First-principles data

According to r²SCAN, W substituting for Mo in FeMoO4 [F-43m] (1 in 4) has a net spin moment of the cell of 16 μB and a largest spin moment on one atom of 3.497 μB.

According to r2SCAN+rVV10, bismuth substituting for tantalum (site 3 of 3) in Ta3Nb4N7 [P3m1] (16.7% Bi doping) (remark: doubtful) has a net spin moment of the cell of 0.143 μB and a largest spin moment on one atom of 0.025 μB.

According to PBEsol+D3, Ge substituting for P in LaPS [Pnma] (1 in 8) (remark: doubtful) has a net spin moment of the cell of 0.248 μB and a largest spin moment on one atom of 0.082 μB.

According to OFR2, neutral titanium on the arsenic site in BaTiAs2O8 [P-3] (simulation box of 36 atoms) has a net spin moment of the cell of 1 μB and a largest spin moment on one atom of 0.138 μB.

According to r2SCAN+rVV10, neutral zirconium on the barium site (site 2 of 2) in Ba3ZrTi2O9 [P-3m1] (simulation box of 30 atoms) (remark: doubtful: the moment doesn't fit the electron count, so bands are partly filled on this k-mesh) has a net spin moment of the cell of 1.824 μB and a largest spin moment on one atom of 0.902 μB.

According to PBEsol+D3, Au substituting for Pb in zero-dimensional perovskite Cs4PbBr6 [R-3c] (1 in 4) has a net spin moment of the cell of 1 μB and a largest spin moment on one atom of 0.339 μB.

According to rVV10, a neutral H interstitial in BeSe [P4/nmm] (64-atom cell) has a net spin moment of the cell of 1 μB and a largest spin moment on one atom of 0.606 μB.

According to r2SCAN+rVV10, rhenium substituting for yttrium in zircon-type yttrium vanadate (substitution level 1/8) has a net spin moment of the cell of 4 μB and a largest spin moment on one atom of 1.615 μB.

According to r2SCAN+rVV10, F substituting for O in CsRb2IrO4 [I-4m2] (1 in 16) has a net spin moment of the cell of 7.006 μB and a largest spin moment on one atom of 0.783 μB.

At the LDA level, tantalum substituting for copper in delafossite ScCuO2 [R-3m] (substitution level 1/7) shows a net spin moment of the cell of 1.999 μB and a largest spin moment on one atom of 0.835 μB.

At the r²SCAN level, Fe substituting for Si in orthorhombic ZnSiN2 [Pna21] (25% Fe) shows a net spin moment of the cell of 4 μB and a largest spin moment on one atom of 3.263 μB.

According to r2SCAN+D3(BJ)-ATM, zinc substituting for indium (next to 3 P and 1 Sb) in ordered InP0.5As0.25Sb0.25 [P3m1] (substitution level 1/16) (remark: doubtful: the moment doesn't fit the electron count, so bands are partly filled on this k-mesh) has a net spin moment of the cell of 0.556 μB and a largest spin moment on one atom of 0.077 μB.

According to PBEsol+SOC, the neutral yttrium vacancy in Mg2YBiO6 [R3] (simulation box of 40 atoms) has a net spin moment of the cell of 3 μB, a largest spin moment on one atom of 0.546 μB and a largest orbital moment on one atom, in size of 0.006 μB.

According to r2SCAN+rVV10, the neutral barium vacancy (site 4 of 4) in Ba7Sb4O [C2/m] (simulation box of 36 atoms) has a net spin moment of the cell of 2 μB and a largest spin moment on one atom of 0.292 μB.

At the r²SCAN level, nitrogen substituting for oxygen (site 2 of 2) in ReO2F3 (rhenium dioxytrifluoride) [P21/c] (substitution level 1/16) shows a net spin moment of the cell of 1 μB and a largest spin moment on one atom of 0.520 μB.

At the HSE06 level, Bi substituting for Te (site 3 of 3) in Hg5SSeTe3 [Cm] (1 in 9) (remark: doubtful) shows a net spin moment of the cell of 0.500 μB and a largest spin moment on one atom of 0.068 μB.

According to r²SCAN, germanium substituting for aluminum (site 1 of 2) in InAl2P3 [R3] (substitution level 1/16) has a net spin moment of the cell of 1 μB and a largest spin moment on one atom of 0.148 μB.

At the r²SCAN level, scandium substituting for calcium (site 1 of 2) in two-layer pseudowollastonite (monocalcium silicate) [C2/c] (substitution level 1/6) shows a net spin moment of the cell of 1 μB and a largest spin moment on one atom of 0.574 μB.

At the rVV10 level, aluminum substituting for lead in PbSnS2 [P21/c] (substitution level 1/8) (remark: doubtful) shows a net spin moment of the cell of 0.319 μB and a largest spin moment on one atom of 0.068 μB.

At the r2SCAN+rVV10 level, In6ReSe7 [R3] (two dopants in close proximity) shows a net spin moment of the cell of 4 μB.

According to GGA-PBEsol, Au substituting for Mg (site 2 of 3) in Mg3MoO6 [R3] (8.33% Au) has a net spin moment of the cell of 1 μB and a largest spin moment on one atom of 0.402 μB.

At the LDA level, the neutral hydrogen vacancy in CsNa2H2F [Immm] (simulation box of 30 atoms) shows a net spin moment of the cell of 0.911 μB and a largest spin moment on one atom of 0.238 μB.

According to LDA, Cd substituting for In (site 2 of 2) in In2B5N7 [Cm] (16.7% Cd) (remark: doubtful) has a net spin moment of the cell of 0.333 μB and a largest spin moment on one atom of 0.053 μB.

According to GGA-PBEsol, arsenic substituting for selenium (site 2 of 4) in TlSbSe2 [P1] (substitution level 1/24) (remark: doubtful) has a net spin moment of the cell of 0.298 μB and a largest spin moment on one atom of 0.069 μB.